DFT results

Formula	Space group	Case	Theory	Result
tetragonal scandium aluminate	I4/mcm	-	revPBE	theoretical energy gap 2.8 eV
hexagonal palladium antimonide	P6_3/mmc	starting prototype: wurtzite	WC	density of states N(E) averaged over approximately E_F ± 0.2 eV 0.690 states/eV per atom
trigonal Ga2In2N3As	P3m1	1 GPa	r2SCAN+D3(BJ)	a-axis lattice constant 3.210 Å; cell length c 14.21 Å; mass density 6.363 g/cm3; mean distance to the closest neighbouring atom 2.072 Å; smallest first-neighbour distance of nitrogen 1.938 Å; longest N–neighbour distance in the first coordination sphere 2.164 Å
Ag3Bi2SbSe6	P-3m1	-	DFT (PBE)	mean atomic volume 25 Å³/atom